We ran SG4 on Sr4AuGa in P4/mmm and found that its volume is 35.5 Å³/atom.
We ran rSCAN on cubic NiPtAl2 in Fm-3m and found that its density of states within about 0.2 eV of the Fermi level is 0.370 states/eV per atom and its mean Fermi velocity is 8.312 10⁵ m/s.
When cubic IrPdZnGa in F-43m is calculated with DFT-PBEsol, the volume is 13.7 Å³/atom.
When AgCaAlTe3 in P1 is calculated with DFT-PBEsol, the energy of formation is -0.67 eV/atom.
We ran DFT-r2SCAN on rhombohedral FeInF6 in R-3 (remark: not the ground state; doubtful: two programs disagree under PBEsol) and found that its volume is 13.6 Å³/atom.
When tetragonal Zn2SnSiN4 in I-4 is calculated with BLYP, the hole mass (harmonic mean over directions) is 1.183 m_e.
We ran WC on tetragonal CdSc2Ag in P4/mmm (lattice fixed to that of CdY2Ag) and found that its lowest optical phonon at the zone centre (negative if imaginary) is 64.21 cm⁻¹.
We ran PET-OMAD-S+D3(BJ) (machine-learned potential) on triclinic WSeCl4 in P-1 and found that its shear modulus (Hill average) is 9.93 GPa, its Young's modulus (Hill average) is 24.97 GPa and its Poisson's ratio (Hill average) is 0.257.